First-principles data

a dielectric-dependent hybrid+SOC predicts that the junction between potassium tantalate and AgTa0.25Sb0.75O3 grown on KTaO3(001) (remark: this method failed a lab check: barrier for electrons) has a conduction band offset of AgTa0.25Sb0.75O3 with respect to KTaO3 of -1.141 eV.
a dielectric-dependent hybrid+SOC predicts that the junction between β-Al0.25In0.25Ga1.5O3 and β-Al1.5In0.25Ga0.25O3 grown on β-Ga2O3(010) has a conduction band offset of β-Al1.5In0.25Ga0.25O3 with respect to β-Al0.25In0.25Ga1.5O3 of 0.958 eV, a calculated bandgap of β-Al0.25In0.25Ga1.5O3 of 5.016 eV and a calculated bandgap of β-Al1.5In0.25Ga0.25O3 of 6.176 eV.